Calculated properties

GdRh2Si2 in I4/mmm
functional: vdW-DF-cx
spin moment of Gd: 7.00 μB